## orthorhombic Zr<sub>2</sub>ZnCaN<sub>4</sub> (space group Cmcm)
DFT-r2SCAN results
lattice vibrational free energy at 50 K: 62 meV atom⁻¹
lattice vibrational free energy at 100 K: 60 meV atom⁻¹
lattice vibrational free energy at 200 K: 50 meV atom⁻¹
lattice vibrational free energy at 298 K: 32 meV atom⁻¹
lattice vibrational free energy at 600 K: -59 meV atom⁻¹
lattice vibrational free energy at 1000 K: -236 meV atom⁻¹

## ZrNiBi (space group F-43m)
DFT-r2SCAN results
lattice vibrational free energy at 50 K: 23 meV atom⁻¹
lattice vibrational free energy at 100 K: 18 meV atom⁻¹
lattice vibrational free energy at 200 K: -6 meV atom⁻¹
lattice vibrational free energy at 298 K: -42 meV atom⁻¹
lattice vibrational free energy at 600 K: -195 meV atom⁻¹
lattice vibrational free energy at 1000 K: -458 meV atom⁻¹

## BaHfS3 (space group Pnma)
DFT-r2SCAN results
lattice vibrational free energy at 50 K: 30 meV atom⁻¹
lattice vibrational free energy at 100 K: 26 meV atom⁻¹
lattice vibrational free energy at 200 K: 4 meV atom⁻¹
lattice vibrational free energy at 298 K: -28 meV atom⁻¹
lattice vibrational free energy at 600 K: -169 meV atom⁻¹
lattice vibrational free energy at 1000 K: -415 meV atom⁻¹

## alpha-molybdenum disilicide (space group I4/mmm)
DFT-r2SCAN results
lattice vibrational free energy at 50 K: 55 meV atom⁻¹
lattice vibrational free energy at 100 K: 54 meV atom⁻¹
lattice vibrational free energy at 200 K: 46 meV atom⁻¹
lattice vibrational free energy at 298 K: 31 meV atom⁻¹
lattice vibrational free energy at 600 K: -57 meV atom⁻¹
lattice vibrational free energy at 1000 K: -231 meV atom⁻¹

## tetragonal OsNa<sub>3</sub>H<sub>7</sub> (space group P4<sub>2</sub>/mnm)
DFT-r2SCAN results
lattice vibrational free energy at 50 K: 141 meV atom⁻¹
lattice vibrational free energy at 100 K: 139 meV atom⁻¹
lattice vibrational free energy at 200 K: 130 meV atom⁻¹
lattice vibrational free energy at 298 K: 116 meV atom⁻¹
lattice vibrational free energy at 600 K: 47 meV atom⁻¹
lattice vibrational free energy at 1000 K: -89 meV atom⁻¹

## SrBiO3 (space group P21/c)
DFT-r2SCAN results
lattice vibrational free energy at 50 K: 45 meV atom⁻¹
lattice vibrational free energy at 100 K: 42 meV atom⁻¹
lattice vibrational free energy at 200 K: 27 meV atom⁻¹
lattice vibrational free energy at 298 K: 3 meV atom⁻¹
lattice vibrational free energy at 600 K: -112 meV atom⁻¹
lattice vibrational free energy at 1000 K: -322 meV atom⁻¹

## orthorhombic cesium tetrathioantimonate (Cs<sub>3</sub>SbS<sub>4</sub>) (space group Pnma)
r2SCAN+rVV10 results
lattice vibrational free energy at 50 K: 24 meV atom⁻¹
lattice vibrational free energy at 100 K: 16 meV atom⁻¹
lattice vibrational free energy at 200 K: -14 meV atom⁻¹
lattice vibrational free energy at 298 K: -54 meV atom⁻¹
lattice vibrational free energy at 600 K: -221 meV atom⁻¹
lattice vibrational free energy at 1000 K: -501 meV atom⁻¹

## monoclinic InScLa<sub>2</sub>O<sub>6</sub> (space group P2<sub>1</sub>/c)
DFT-r2SCAN results
lattice vibrational free energy at 50 K: 55 meV atom⁻¹
lattice vibrational free energy at 100 K: 53 meV atom⁻¹
lattice vibrational free energy at 200 K: 42 meV atom⁻¹
lattice vibrational free energy at 298 K: 23 meV atom⁻¹
lattice vibrational free energy at 600 K: -75 meV atom⁻¹
lattice vibrational free energy at 1000 K: -262 meV atom⁻¹

## tetragonal FeMnCaF<sub>6</sub> (space group P4<sub>2</sub>nm)
r2SCAN+U results
lattice vibrational free energy at 50 K: 45 meV atom⁻¹
lattice vibrational free energy at 100 K: 43 meV atom⁻¹
lattice vibrational free energy at 200 K: 30 meV atom⁻¹
lattice vibrational free energy at 298 K: 7 meV atom⁻¹
lattice vibrational free energy at 600 K: -102 meV atom⁻¹
lattice vibrational free energy at 1000 K: -306 meV atom⁻¹

## trigonal MnNiCa<sub>2</sub>O<sub>6</sub> (space group P312)
r2SCAN+U results
lattice vibrational free energy at 50 K: 72 meV atom⁻¹
lattice vibrational free energy at 100 K: 71 meV atom⁻¹
lattice vibrational free energy at 200 K: 64 meV atom⁻¹
lattice vibrational free energy at 298 K: 51 meV atom⁻¹
lattice vibrational free energy at 600 K: -26 meV atom⁻¹
lattice vibrational free energy at 1000 K: -182 meV atom⁻¹

## TaN (space group P-62m)
DFT-r2SCAN results
lattice vibrational free energy at 50 K: 74 meV atom⁻¹
lattice vibrational free energy at 100 K: 73 meV atom⁻¹
lattice vibrational free energy at 200 K: 65 meV atom⁻¹
lattice vibrational free energy at 298 K: 49 meV atom⁻¹
lattice vibrational free energy at 600 K: -31 meV atom⁻¹
lattice vibrational free energy at 1000 K: -192 meV atom⁻¹

## orthorhombic praseodymium chromite (PrCrO<sub>3</sub>) (space group Pnma)
r2SCAN+U results
lattice vibrational free energy at 50 K: 65 meV atom⁻¹
lattice vibrational free energy at 100 K: 64 meV atom⁻¹
lattice vibrational free energy at 200 K: 55 meV atom⁻¹
lattice vibrational free energy at 298 K: 39 meV atom⁻¹
lattice vibrational free energy at 600 K: -46 meV atom⁻¹
lattice vibrational free energy at 1000 K: -215 meV atom⁻¹

## monoclinic Zr<sub>3</sub>O<sub>3</sub>N<sub>2</sub> (space group Cm)
DFT-r2SCAN results
lattice vibrational free energy at 50 K: 70 meV atom⁻¹
lattice vibrational free energy at 100 K: 68 meV atom⁻¹
lattice vibrational free energy at 200 K: 61 meV atom⁻¹
lattice vibrational free energy at 298 K: 46 meV atom⁻¹
lattice vibrational free energy at 600 K: -35 meV atom⁻¹
lattice vibrational free energy at 1000 K: -197 meV atom⁻¹

## cubic PdCa<sub>6</sub>O<sub>8</sub> (space group Fm-3m)
DFT-r2SCAN results
lattice vibrational free energy at 50 K: 59 meV atom⁻¹
lattice vibrational free energy at 100 K: 58 meV atom⁻¹
lattice vibrational free energy at 200 K: 50 meV atom⁻¹
lattice vibrational free energy at 298 K: 35 meV atom⁻¹
lattice vibrational free energy at 600 K: -51 meV atom⁻¹
lattice vibrational free energy at 1000 K: -222 meV atom⁻¹

## orthorhombic chromium(III) phosphate (CrPO<sub>4</sub>) (space group Imma)
r2SCAN+U results
lattice vibrational free energy at 50 K: 97 meV atom⁻¹
lattice vibrational free energy at 100 K: 96 meV atom⁻¹
lattice vibrational free energy at 200 K: 91 meV atom⁻¹
lattice vibrational free energy at 298 K: 81 meV atom⁻¹
lattice vibrational free energy at 600 K: 18 meV atom⁻¹
lattice vibrational free energy at 1000 K: -115 meV atom⁻¹

## KCuGaF6 (space group P21/c)
DFT-r2SCAN results
lattice vibrational free energy at 50 K: 49 meV atom⁻¹
lattice vibrational free energy at 100 K: 46 meV atom⁻¹
lattice vibrational free energy at 200 K: 32 meV atom⁻¹
lattice vibrational free energy at 298 K: 9 meV atom⁻¹
lattice vibrational free energy at 600 K: -101 meV atom⁻¹
lattice vibrational free energy at 1000 K: -304 meV atom⁻¹

## Rb2LiFeF6 (space group Fm-3m)
r2SCAN+U results
lattice vibrational free energy at 50 K: 42 meV atom⁻¹
lattice vibrational free energy at 100 K: 40 meV atom⁻¹
lattice vibrational free energy at 200 K: 25 meV atom⁻¹
lattice vibrational free energy at 298 K: 1 meV atom⁻¹
lattice vibrational free energy at 600 K: -115 meV atom⁻¹
lattice vibrational free energy at 1000 K: -326 meV atom⁻¹

## Ag2In2TeS3 (space group C2)
r2SCAN+rVV10 results
lattice vibrational free energy at 50 K: 27 meV atom⁻¹
lattice vibrational free energy at 100 K: 20 meV atom⁻¹
lattice vibrational free energy at 200 K: -6 meV atom⁻¹
lattice vibrational free energy at 298 K: -43 meV atom⁻¹
lattice vibrational free energy at 600 K: -199 meV atom⁻¹
lattice vibrational free energy at 1000 K: -466 meV atom⁻¹

## trigonal strontium astatide (SrAt<sub>2</sub>) (space group P-3m1)
r2SCAN+rVV10 results
lattice vibrational free energy at 50 K: 9 meV atom⁻¹
lattice vibrational free energy at 100 K: -4 meV atom⁻¹
lattice vibrational free energy at 200 K: -45 meV atom⁻¹
lattice vibrational free energy at 298 K: -99 meV atom⁻¹
lattice vibrational free energy at 600 K: -309 meV atom⁻¹
lattice vibrational free energy at 1000 K: -647 meV atom⁻¹

## hexagonal CdSrAsH (space group P6<sub>3</sub>mc)
DFT-r2SCAN results
lattice vibrational free energy at 50 K: 55 meV atom⁻¹
lattice vibrational free energy at 100 K: 50 meV atom⁻¹
lattice vibrational free energy at 200 K: 31 meV atom⁻¹
lattice vibrational free energy at 298 K: 2 meV atom⁻¹
lattice vibrational free energy at 600 K: -123 meV atom⁻¹
lattice vibrational free energy at 1000 K: -345 meV atom⁻¹

## Ag2InGaTe4 (space group I-42m)
r2SCAN+rVV10 results
lattice vibrational free energy at 50 K: 18 meV atom⁻¹
lattice vibrational free energy at 100 K: 10 meV atom⁻¹
lattice vibrational free energy at 200 K: -21 meV atom⁻¹
lattice vibrational free energy at 298 K: -63 meV atom⁻¹
lattice vibrational free energy at 600 K: -238 meV atom⁻¹
lattice vibrational free energy at 1000 K: -529 meV atom⁻¹

## MgZnSe2 (space group Pmn21)
r2SCAN+rVV10 results
lattice vibrational free energy at 50 K: 32 meV atom⁻¹
lattice vibrational free energy at 100 K: 27 meV atom⁻¹
lattice vibrational free energy at 200 K: 7 meV atom⁻¹
lattice vibrational free energy at 298 K: -23 meV atom⁻¹
lattice vibrational free energy at 600 K: -160 meV atom⁻¹
lattice vibrational free energy at 1000 K: -400 meV atom⁻¹

## orthorhombic Fe<sub>3</sub>MnO<sub>5</sub> (space group Cmcm)
r2SCAN+U results
lattice vibrational free energy at 50 K: 59 meV atom⁻¹
lattice vibrational free energy at 100 K: 58 meV atom⁻¹
lattice vibrational free energy at 200 K: 50 meV atom⁻¹
lattice vibrational free energy at 298 K: 33 meV atom⁻¹
lattice vibrational free energy at 600 K: -55 meV atom⁻¹
lattice vibrational free energy at 1000 K: -229 meV atom⁻¹

## BaMn3(PO4)3 (space group Imma)
r2SCAN+U results
lattice vibrational free energy at 50 K: 84 meV atom⁻¹
lattice vibrational free energy at 100 K: 82 meV atom⁻¹
lattice vibrational free energy at 200 K: 74 meV atom⁻¹
lattice vibrational free energy at 298 K: 58 meV atom⁻¹
lattice vibrational free energy at 600 K: -21 meV atom⁻¹
lattice vibrational free energy at 1000 K: -178 meV atom⁻¹